First-principles data

Formula	Symmetry	Method	Result
Rh2FeSn	I4/mmm	DFT-r2SCAN	magnitude of m<sub>s</sub>(Rh) with SOC 0.43 Bohr magnetons; magnitude of m<sub>s</sub>(Fe) with SOC 3.38 Bohr magnetons; net spin magnetic moment including spin–orbit interaction 4.12 μB per formula unit
H<sub>12</sub>K<sub>2</sub>Pd<sub>3</sub>Pu	R-3m	DFT-r2SCAN	magnitude of m<sub>s</sub>(Pu) with SOC 4.20 Bohr magnetons; net spin magnetic moment including spin–orbit interaction 5.22 μB per formula unit
F<sub>12</sub>OsTl<sub>6</sub>	P-1	DFT-r2SCAN	magnitude of m<sub>s</sub>(Os) with SOC 0.95 Bohr magnetons; net spin magnetic moment including spin–orbit interaction 1.92 μB per formula unit
FeIrAs4	P2/m	DFT-r2SCAN	magnitude of m<sub>s</sub>(Fe) with SOC 0.92 Bohr magnetons; magnitude of m<sub>s</sub>(Ir) with SOC 0.26 Bohr magnetons
CuTa<sub>2</sub>O<sub>6</sub> (copper(II) tantalate)	C2/m	r2SCAN+U	magnitude of m<sub>s</sub>(Cu) with SOC 0.73 Bohr magnetons
H<sub>2</sub>Na<sub>3</sub>O<sub>6</sub>Pu	Fdd2	DFT-r2SCAN	magnitude of m<sub>s</sub>(Pu) with SOC 0.94 Bohr magnetons; net spin magnetic moment including spin–orbit interaction 0.96 μB per formula unit
Cs<sub>3</sub>LiS<sub>6</sub>U<sub>2</sub>	C2/m	r2SCAN+rVV10	magnitude of m<sub>s</sub>(U) with SOC 1.79 Bohr magnetons; net spin magnetic moment including spin–orbit interaction 3.76 μB per formula unit
CaNp<sub>2</sub>O<sub>8</sub>Zn	Cmmm	DFT-r2SCAN	magnitude of m<sub>s</sub>(Np) with SOC 0.86 Bohr magnetons